Simulation summary

downeyite (SeO$_{2}$), [110], [001] shear strain component = +2.25% | r2SCAN meta-GGA | calculated minimum direct band gap 4.309 eV
rhombohedral ordered MgS$_{0.4}$Se$_{0.2}$Te$_{0.4}$ (R3m) | r2SCAN meta-GGA | theoretical density 3.134 g/cm³ | average nearest-neighbor distance ⟨d$_{NN}$⟩ 2.564 Å | unit-cell parameter a 4.272 Å | lattice parameter c 52.28 Å | ⟨d$_{NN}$⟩ (Mg site, 4-fold coordination) 2.622 Å
HfCoNiGa (Imm2) | HSE06 hybrid DFT (remark: doubtful: a missing or small moment may come from starting with too little spin, or none) | DOS within ~0.4 eV of E$_{F}$ 0.613 states/eV per atom
orthorhombic LaYC$_{4}$ (Cmmm) | optPBE-vdW | atomic volume 16 A^3/atom
monoclinic B$_{3}$AlN$_{3}$As (Cm) | r2SCAN+D3(BJ)-ATM | calculated band gap 0.0 eV
cubic BeZn$_{3}$S$_{4}$ (P$\bar{4}$3m), +0.8% uniaxial deformation along [001] | DFT (PBEsol) | atomic volume 18 A^3/atom
orthorhombic ordered Cd$_{0.25}$Hg$_{0.5}$Zn$_{0.25}$Te$_{0.25}$S$_{0.75}$ (Amm2) | PET-MAD-S 1.6 (machine-learned potential) | lowest zone-centre optic mode frequency (negative when imaginary) 18.55 cm^-1
orthorhombic Zr$_{3}$Mg (Pmmm), keeping the Zr$_{3}$Zn lattice | HISS | lowest zone-centre optic mode frequency (negative when imaginary) 123.2 cm^-1
rhombohedral ordered Sc$_{0.5}$Al$_{0.5}$N (R$\bar{3}$m) | HSE06 hybrid DFT | calculated minimum direct band gap 3.871 eV
layered antiperovskite Li7O2Br3 (I4/mmm) | PBEsol+D3(BJ) | calculated band gap 4.4 eV
tetragonal ZrSc$_{3}$In$_{2}$Al$_{2}$ (I4mm) | PET-MAD-S 1.6 (machine-learned potential) | polycrystalline transverse sound velocity 2.946 km s⁻¹ | Debye characteristic temperature from elastic data 354.4 K
LN-type ZnSnO$_{3}$, +3% uniaxial deformation along [1$\bar{1}$00] | DD-r2SCANH | calculated minimum direct band gap 3.955 eV [measured: unstrained ZnSnO3 (R3c): band gap 3.4 eV]
rhombohedral Hf$_{3}$SSe$_{5}$ (R3) | optB88-vdW (remark: doubtful: it includes the strain energy of another functional's geometry) | E$_{f}$ -1.4 eV atom⁻¹
trigonal Pt$_{7}$Ni$_{2}$ (P$\bar{3}$1m) | r2SCAN meta-GGA | DOS within ~0.2 eV of E$_{F}$ 0.872 states/eV per atom | degree of spin polarisation around E$_{F}$ -27.26 % | highest spin magnetic moment among all atomic sites 1.226 μ_B
tetragonal ordered Ba$_{0.5}$Sr$_{0.5}$In$_{0.25}$Ga$_{0.75}$Al (I4mm) | DFT (PBEsol) | atomic volume 26 A^3/atom
Pd2NiSn (Fm-3m), on the lattice of Pd2AgSn | v2-sregTM | DOS within ~0.2 eV of E$_{F}$ 0.692 states/eV per atom | average electron speed at the Fermi level 5.151 10⁵ m/s | highest spin magnetic moment among all atomic sites 0.010 μ_B